First-principles data

[MACE-MPA-0 (machine-learned potential)] SnSi3Ge4 (No. 156), +3.6% biaxial strain in the (0001) plane: energy relative to the unstrained cell = 24.27 meV/atom, mean in-plane stress, positive in tension = 4.320 GPa